ωB97X-D3(BJ) predicts that the exchange reaction Ga(CH3)3(g) + SiCl(CH3)3(g) → Ga(CH3)2Cl(g) + Si(CH3)4(g) has a Ga–Cl internuclear separation for the new bond in the first-listed product of 2.17 Å, a Mayer bond index for the Ga-Cl bond formed in the first product of 1.04, a Hirshfeld atomic charge of gallium in product 1 of 0.53 e, a new Si–C bond length in the second product of 1.88 Å, a Mayer bond order between the newly bonded Si and C atoms in the second product of 1.12 and a Hirshfeld atomic charge of Si in the second reaction product of 0.39 e.